Calculated properties

| Formula | Space group | Theory | Remark | ΔH_f [eV/atom] |
|---|---|---|---|---|
| Hf2Zr2CN3 | P4/mmm, #123 | HSE06 | doubtful: it includes the strain energy of another functional's geometry | -1.7 |
| Ba4Se3Te | I4/mmm, #139 | optB88-vdW | doubtful: it includes the strain energy of another functional's geometry | -2.1 |
| TiNi5Al4 | P4/mmm | HSE06 | - | -0.6 |
| CdHg4Se5 | I-4m2, #119 | PBEsol | - | -0.3 |
| Pd6Ge2Si | P-62m | PBEsol | - | -0.7 |
| Cs2Li2MgZnS4 | C222, #21 | r2SCAN+D4 | doubtful: it includes the strain energy of another functional's geometry | -1.5 |
| LaTi2PdRh | I4mm, #107 | MS-B86bl | - | -0.6 |
| Cs2Hg3Ti2S8 | P-1, #2 | r2SCAN | - | -1.1 |
| HgZnSeTe | P3m1, #156 | BLYP | - | -0.5 |
| Zr4CN3 | Pmmm | PET-OMAD-S (machine-learned potential) | - | -1.8 |
| MgHgSi2As4 | I-4, #82 | PBEsol | - | -0.1 |
| PtCl3I | C2/m, #12 | r2SCAN+D3(BJ) | - | -0.6 |